Calculated properties

(100)-oriented orthorhombic ordered AlP0.5As0.5 surface (Pmn2_1), slab thickness = 9.8 Å
functional: PBEsol+D3(BJ)
computed band gap: 1.7 eV